| compound | symmetry | functional | lowest zone-center optical phonon frequency (negative if imaginary) [cm⁻¹] |
|---|---|---|---|
| Ca3FeNb2O9 | P-3m1 | PET-OMat-S (machine-learned potential) | -170.9 |